Calculated properties

PBEsol predicts that TaSiC2 (space group R3m) has a lattice parameter a of 3.192 Å and a c lattice constant of 16.57 Å.

PBEsol predicts that In2Ga2AsSb3 (space group Amm2) (remark: doubtful) has a polycrystalline shear modulus in the Voigt-Reuss-Hill approximation of 25.13 GPa, a VRH Young's modulus of 64.45 GPa, a ν_H of 0.282, a hardness (Vickers, empirical estimate) of 3.795 GPa, a polycrystalline longitudinal sound velocity of 3.844 km s⁻¹ and a polycrystalline transverse sound velocity of 2.118 km s⁻¹.

PBE+D3(BJ) predicts that a neutral barium monovacancy (V(Ba)) in BaAg₂As₂ (space group I4/mmm, no. 139) (25-atom supercell, elemental reference states) (remark: doubtful: it includes the strain energy of another functional's geometry) has a ΔE_f of 3.78 eV.

optB88-vdW predicts that TiNbO₄ (space group Cmmm, no. 65) (remark: doubtful) has a density of electronic states g(E) within roughly 0.4 eV on either side of the Fermi level of 0.482 states/eV per atom.

MACE-MPA-0 (machine-learned potential) gives a substitutional boron dopant (B(C)) in carbon (C) (space group I4₁/amd, no. 141) (-1% (001) epitaxial strain, dopant fraction 1/32) a substitution energy E_sub of 1.00 eV.

PBEsol predicts that the (110) facet of Mn₂NiZn (space group P4/mmm, no. 123) (slab thickness = 8.2 Å) has a theoretical E_g of 0.00 eV.

PBE gives a hafnium substitutional on lutetium (Hf(Lu)) in lanthanum lutetium oxide (LaLuO₃) (space group P3m1, no. 156) (1 out of 6) (remark: doubtful) a substitution energy E_sub of 1.84 eV.

LDA predicts that ordered Ga₀.₁₂₅Al₀.₈₇₅ (space group R-3m, no. 166) has a formation energy from the elements of 0.00 eV per atom.

LDA predicts that Sb substituting for Pb (site 3 of 4) in Pb4SnS4Se (space group R3m) (8.33% Sb) has a theoretical gap between the highest occupied and lowest unoccupied levels of 0.000 eV.

r²SCAN+SOC gives an indium substitutional on silicon (In(Si)) (10-fold site) in TiTaSi₄ (space group F222, no. 22) (1 out of 24) a density of electronic states g(E) within roughly 0.4 eV on either side of the Fermi level of 0.253 states/eV per atom.

PBE predicts that the (11-20) facet of In₂NAs (space group P3m1, no. 156) (slab thickness = 3.9 Å) has an avg. NN distance r_NN of 2.207 Å, a vertical distance between the film's topmost and bottommost nuclei of 3.225 Å and a smallest interatomic separation of 2.069 Å.

PBE predicts that ordered Sc₀.₅Al₀.₅N (space group R-3m, no. 166) has a theoretical E_g of 0.77 eV.

LDA predicts that an indium substitutional on silicon (In(Si)) (next to 4 Ge) in Si₄CGe₃ (space group R3m, no. 160) (with 6.25% indium) has a density of electronic states g(E) within roughly 0.4 eV on either side of the Fermi level of 0.115 states/eV per atom.

r2SCAN predicts that a lanthanum substitutional on barium (La(Ba)) in cubic barium fluoride (1 out of 8) (remark: doubtful) has a total magnetization of the cell of 0.111 μB and a maximum local spin moment of 0.004 μB.

MACE-MPA-0 (machine-learned potential) predicts that Sn₂Si₃Ge₅C₁₀ (space group C2, no. 5) has a polycrystalline shear modulus in the Voigt-Reuss-Hill approximation of 102.2 GPa, a VRH Young's modulus of 256.5 GPa, an ω_max(Γ) of the simulation cell of 726.5 cm-1, an enthalpy of mixing ΔH_mix from the I-4m2 end members SnSi₄C₅ and SnGe₄C₅ of 18.79 meV/atom, a ν_H of 0.255 and a hardness (Vickers, empirical estimate) of 15.43 GPa.

PBE+U predicts that a sheet of MnPtSe₃S has a maximum local spin moment of 3.566 μB.